Ti<sub>2</sub>CuCd intermetallic (No. 123) | r2SCAN | computed band gap 0.0 eV
stack of Pd<sub>3</sub>Au on silver on palladium (111) at T = 50 °C | VASP (RPBE) | d-band centre -1.37 eV | lowest exchange energy with the second layer 0.06 eV | CO adsorption energy -1.50 eV | CO coverage 0.31 ML
Cs<sub>5</sub>TeCl<sub>4</sub> (No. 87) | r²SCAN+rVV10 | net magnetic moment 0.0 μB/atom
cesium lanthanum sulfide (CsLaS<sub>2</sub>) (No. 166) | HSE06 | computed least direct gap 3.53 eV
Ni<sub>4</sub>PbSn intermetallic (No. 139), (001) face | r2SCAN | work function 4.5 eV
delafossite CuTaN<sub>2</sub> (No. 166) | r²SCAN+rVV10 | net magnetic moment 0.0 μB/atom
Pd<sub>2</sub>As<sub>3</sub>Se (No. 4) | r2SCAN | volume 19 Å³/atom
NiAs-type PtSn (P63/mmc) | PBE | net magnetic moment 0.0 μB/atom
Si: the Si(001) surface with 1 C, 2 F and 1 H added, and 1 Si removed, structure f2ffee | Our DFT code (PBEsol) | energy from the start -6.93 eV
AgBiO2 (P21/m), (001) surface | HSE06, with the vacuum from r²SCAN+rVV10 | ionisation energy by HSE06 at the most stable face 5.50 eV | electron affinity by HSE06 3.29 eV
cerium bismuth nitride (Ce<sub>2</sub>BiN<sub>2</sub>) (No. 139) | r²SCAN+rVV10 | net magnetic moment 0.0 μB/atom
Cs<sub>2</sub>CeB<sub>6</sub>O<sub>12</sub> (No. 148), (10-11) face | r²SCAN+rVV10 | surface energy 0.4 J/m2
zirconium phosphide (ZrP<sub>2</sub>) (No. 62), (001) face | r²SCAN+rVV10 | surface energy 1.6 J/m2
strontium zirconium fluoride (SrZrF<sub>6</sub>) (No. 67) | r²SCAN, with faces that a learned potential relaxed and DFT didn't | formation energy of a 5 nm particle, from slabs that a learned potential relaxed and DFT didn't -4.102 eV per atom
CsRb2KF4 (P4/mmm) | BEEF-vdW | formation energy -2.8 eV/atom
NiOsIr2 (P4/mmm) | r2SCAN | largest atomic moment 0.69 μB | magnetisation 0.20 T | size of the spin polarisation at Fermi level 34 % | lead of parallel spins over the best other order 8.8 meV per magnetic atom